Crystal & Symmetry & Case & Theory & Remark & Energy relative to the C2 order [meV/atom] \\
\hline
N$_{2}$ScY & C2/m, monoclinic & - & LDA & - & -0.217 \\
CoAlCl6 & C2/c & - & SCAN+rVV10 & doubtful: it includes the strain energy of another functional's geometry & 2.146 \\
ordered Ga$_{0.5}$Al$_{0.5}$P$_{0.25}$Sb$_{0.75}$ & P1, triclinic & P1 order with 50% unlike pairs & PBEsol & - & 0.000 \\
Hf4TeSe3 & Cc & Cc order with 38% unlike pairs & PET-MAD-S 1.6 (machine-learned potential) & - & -7.815 \\